DFT results

tetragonal AgCu2VSe4 (P-42m, tetragonal)
functional: sX-LDA
calculated band gap: 1.5 eV

monoclinic ZrTiS4 (P2/m, monoclinic), -3% isotropic strain within the (100) plane
functional: optB88-vdW
volume: 20 Å³ per atom

tetragonal FeCo15Ni4 (P4/mmm, tetragonal), at 5 gigapascals
functional: MEAM (force field)
volume: 11 Å³ per atom

BaCaRu2O6 (Pmn21), at 5 GPa
functional: PBEsol
density of states within about 0.4 eV of the Fermi level: 0.792 states/eV per atom

monoclinic Cu4ZrSnSe6 (Cm, monoclinic)
functional: MACE-MPA-0 (machine-learned potential)
remark: without LO-TO splitting
highest zone-center phonon frequency: 252 cm⁻¹

CuAu5In2 (Pmm2)
functional: WC
remark: doubtful: the k-mesh, or the interpolation on it, may be too coarse
density of states within about 0.2 eV of the Fermi level: 0.321 states/eV per atom

Mg3WN4 (C2/m), +0.5% biaxial strain in the (001) plane
functional: HSE06
calculated smallest direct gap: 3.775 eV
hole mass (harmonic mean over directions): 0.803 m_e
energy relative to the unstrained cell: 0.169 meV/atom
mean in-plane stress, positive in tension: 0.577 GPa

rhombohedral Pb3MgSe4 (R-3m, rhombohedral), +1.5% uniaxial deformation along [1-100], cell otherwise fixed
functional: r2SCAN
mean electron effective mass: 0.25 electron masses

rhombohedral LaFCl2 (R3m, rhombohedral), +1.5% [1-100] uniaxial strain
functional: B3LYP
calculated smallest direct gap: 6.472 eV

InC12, 2D form
functional: r2SCAN
density of states within about 0.2 eV of the Fermi level: 0.132 states/eV per atom

tetragonal Pd5Ag2Te (I4mm, tetragonal)
functional: HSE06
density of states within about 0.2 eV of the Fermi level: 0.258 states/eV per atom
shear modulus (Hill average): 12.34 GPa
Young's modulus (Hill average): 35.78 GPa
elastic constant C11: 117.5 GPa
elastic constant C12: 115.7 GPa
elastic constant C13: 109.6 GPa

triclinic HgGaAlSe3Te (P1, triclinic)
functional: HSE06
volume: 28 Å³ per atom

tetragonal Sn2CoNi9 (P4/mmm, tetragonal)
functional: MACE-MPA-0 (machine-learned potential)
remark: without LO-TO splitting
highest zone-center phonon frequency: 251 cm⁻¹

rhombohedral MnB2SiO6 (R-3, rhombohedral)
functional: PET-OMat-S (machine-learned potential)
shear modulus (Hill average): 84.34 GPa
Young's modulus (Hill average): 214.9 GPa
elastic constant C11: 383.3 GPa
elastic constant C12: 102.9 GPa
elastic constant C13: 82.00 GPa
elastic constant C33: 200.1 GPa

tetragonal BaZnSb2 (P4/nmm, tetragonal), +2.4% (001) biaxial strain, out-of-plane dimension fixed
functional: PET-OMAD-S (machine-learned potential)
energy relative to the unstrained cell: 10.64 meV/atom
mean in-plane stress, positive in tension: 2.270 GPa

hexagonal U2Hf (P6/mmm, hexagonal)
functional: LDA+SOC
volume: 19 Å³ per atom

orthorhombic Ti4Ru2Fe4Ir2Zn3Ga (Fmm2, orthorhombic)
functional: GAM
remark: doubtful
density of states within about 0.4 eV of the Fermi level: 0.967 states/eV per atom
spin polarisation near the Fermi level: -54.87 %
largest spin moment on one atom: 2.446 μB

CrNi2In (Pm-3m)
functional: PBEsol
net magnetic moment: 0.6 μB per atom

tetragonal LiF5 (I41/amd, tetragonal)
functional: r2SCAN
remark: doubtful
hole mass (harmonic mean over directions): 0.748 m_e

cubic Zr3AlC (Pm-3m, cubic), -1% isotropic strain within the (001) plane
functional: LAK
density of states within about 0.2 eV of the Fermi level: 0.404 states/eV per atom

monoclinic GdCoC2 (Cc, monoclinic)
functional: PBEsol+DMFT
largest lasting moment of a d shell in the paramagnet: 0.107 μB
largest instantaneous moment of a d shell: 1.415 μB
mass enhancement of the quasiparticles: 1.206

monoclinic CaH4O2Br2 (C2/m, monoclinic)
functional: MACE-MPA-0 (machine-learned potential)
remark: without LO-TO splitting
highest zone-center phonon frequency: 3453 cm⁻¹

trigonal LaLuCu2Ni2 (P-3m1, trigonal)
functional: revTPSS
calculated band gap: 0.0 eV

orthorhombic C2H6Br5SeTa (Cmc21, orthorhombic)
functional: r²SCAN+D3(BJ)
remark: doubtful
mean electron effective mass: 3.78 electron masses

tetragonal Ni4InSn2Sb (I4/mmm, tetragonal)
functional: LDA
lowest optical phonon at the zone centre (negative if imaginary): -127.8 cm⁻¹

NdPt2SiGe (I4mm), +3.6% shear strain between [001] and [100]
functional: PET-OMat-S (machine-learned potential)
energy relative to the unstrained cell: 4.751 meV/atom
shear stress: 2.245 GPa

rhombohedral Mg3Hg4Se2Te5 (R3m, rhombohedral), at 2 gigapascals
functional: PBEsol+D3
remark: doubtful: the gap is so narrow that the bands may be crossed or inverted
calculated band gap: 0.1 eV

tetragonal ZrWCoSi2 (I-4m2, tetragonal), +3% isotropic strain within the (001) plane
functional: PBEsol
strain normal to the (001) plane: -3.295 %

tetragonal Ge4S2SeTe (P4/mmm, tetragonal)
functional: vdW-DF-cx
calculated band gap: 0.0 eV

orthorhombic Sr2PdPtAu2Al4 (Amm2, orthorhombic), constrained to the Ca2PdPtAu2Al4 lattice
functional: HSE06
density of states within about 0.2 eV of the Fermi level: 0.419 states/eV per atom

rhombohedral Mn2V3AlS8 (R-3m, rhombohedral)
functional: HISS
calculated band gap: 2.2 eV

NaLi3PtO4 (P1), Cm order with 54% unlike pairs
functional: r²SCAN+rVV10
density of states within about 0.4 eV of the Fermi level: 0.596 states/eV per atom
energy relative to the Cm order with 58% unlike pairs: 47.33 meV/atom